Computed values

In8NP7 (P-4m2)
functional: DFT (PBEsol)
elastic constant C44: 43.68 GPa
Poisson's ratio (Hill average): 0.302
Vickers hardness (empirical estimate): 4.927 GPa
longitudinal speed of sound in a polycrystal: 4.800 km/s
transverse speed of sound in a polycrystal: 2.558 km/s
elastic Debye temperature: 295.3 K

AgAlZr2 (P4/mmm)
functional: PET-OMAD-S (machine-learned potential)
elastic constant C44: 69.35 GPa
Poisson's ratio (Hill average): 0.305
longitudinal speed of sound in a polycrystal: 4.809 km/s
transverse speed of sound in a polycrystal: 2.545 km/s
elastic Debye temperature: 318.3 K

Al3AsBP3 (P3m1)
functional: SevenNet-l3i5 (machine-learned potential)
elastic constant C44: 30.38 GPa
Poisson's ratio (Hill average): 0.389
Vickers hardness (empirical estimate): 2.877 GPa
longitudinal speed of sound in a polycrystal: 6.126 km/s
transverse speed of sound in a polycrystal: 2.608 km/s
elastic Debye temperature: 327.5 K

GaIrRhZn (F-43m)
functional: optB86b-vdW
elastic constant C44: 108.1 GPa
Poisson's ratio (Hill average): 0.310
longitudinal speed of sound in a polycrystal: 5.109 km/s
transverse speed of sound in a polycrystal: 2.678 km/s
elastic Debye temperature: 373.3 K